We ran r2SCAN on Ba3La (space group Fm-3m) and found that its electron-phonon coupling strength λ is 0.329 and its electron mean free path at 300 K is 5.644 nm.

When Al5CuCo2 (space group No. 6) is calculated with r2SCAN, the electron-phonon coupling strength λ is 0.204 and the electron mean free path at 300 K is 11.90 nm.

We ran r2SCAN on Cu5Ca (space group No. 216) (lattice parameters set to LaCu5 values) and found that its electron-phonon coupling strength λ is 0.795 and its electron mean free path at 300 K is 3.924 nm.

We ran r2SCAN on CuPt2 (space group No. 15) (lattice parameters set to Al2Cu values) and found that its electron-phonon coupling strength λ is 0.550 and its electron mean free path at 300 K is 4.505 nm.

We ran PBEsol on Al4PtRu3 (space group No. 47) (lattice parameters set to Ru3NiAl4 values) and found that its electron-phonon coupling strength λ is 0.257 and its electron mean free path at 300 K is 12.90 nm.

We ran PBEsol on Al2Ag3La (space group No. 65) and found that its electron-phonon coupling strength λ is 0.389 and its electron mean free path at 300 K is 8.670 nm.

When GeSi2C2Sn (space group P3m1) (+5.4% shear strain between [1-100] and [11-20]) is calculated with r2SCAN, the electron-phonon coupling strength λ is 0.300 and the electron mean free path at 300 K is 11.32 nm.

When LaAg4In (space group Cmmm) is calculated with r2SCAN, the electron-phonon coupling strength λ is 0.397 and the electron mean free path at 300 K is 7.192 nm.

When MoTi3N2 (space group No. 44) is calculated with r2SCAN, the electron-phonon coupling strength λ is 0.721 and the electron mean free path at 300 K is 1.924 nm.

We ran PBEsol on MgYZn2 (space group Fm-3m) and found that its electron-phonon coupling strength λ is 0.299 and its electron mean free path at 300 K is 11.48 nm.

When AlHfSr2O6 (space group No. 225) is calculated with r2SCAN, the electron-phonon coupling strength λ is 0.146 and the electron mean free path at 300 K is 6.978 nm.

We ran PBEsol on Cu3Pt (space group No. 65) (lattice parameters set to PtPd3 values) and found that its electron-phonon coupling strength λ is 0.222 and its electron mean free path at 300 K is 14.44 nm.

We ran PBEsol on PdCd (space group Pmma) (on the lattice of PdAg) and found that its electron-phonon coupling strength λ is 0.131 and its electron mean free path at 300 K is 38.37 nm.

We ran r2SCAN on InAg3Sr2 (space group No. 8) and found that its electron-phonon coupling strength λ is 0.415 and its electron mean free path at 300 K is 5.135 nm.

We ran r2SCAN on Ta3MoSi2 (space group Fmm2) and found that its electron-phonon coupling strength λ is 0.617 and its electron mean free path at 300 K is 2.845 nm.

When CuGaAl2 (space group Cmcm) is calculated with r2SCAN, the electron-phonon coupling strength λ is 0.855 and the electron mean free path at 300 K is 6.881 nm.

We ran PBEsol on Al2AgMgSr (space group No. 44) (lattice parameters set to SrMgInAl2 values) and found that its electron-phonon coupling strength λ is 0.387 and its electron mean free path at 300 K is 8.580 nm.

We ran r2SCAN on MoNbTa2P4 (space group No. 25) and found that its electron-phonon coupling strength λ is 0.198 and its electron mean free path at 300 K is 10.15 nm.

When Ta2VNb (space group No. 225) (lattice parameters set to NbVMo2 values) is calculated with r2SCAN, the electron-phonon coupling strength λ is 1.174 and the electron mean free path at 300 K is 2.675 nm.

When CaSrGaSi (space group Amm2) is calculated with r2SCAN, the electron-phonon coupling strength λ is 0.211 and the electron mean free path at 300 K is 8.601 nm.

We ran r2SCAN on Y4PNS2 (space group No. 10) and found that its electron-phonon coupling strength λ is 0.388 and its electron mean free path at 300 K is 7.158 nm.

We ran PBEsol on TaZr3C4 (space group No. 65) and found that its electron-phonon coupling strength λ is 0.390 and its electron mean free path at 300 K is 9.569 nm.

We ran r2SCAN on Al3AuRu2 (space group No. 123) (remark: doubtful) and found that its electron-phonon coupling strength λ is 0.173.

When ZnBa (space group No. 221) is calculated with PBEsol, the electron-phonon coupling strength λ is 0.532 and the electron mean free path at 300 K is 5.650 nm.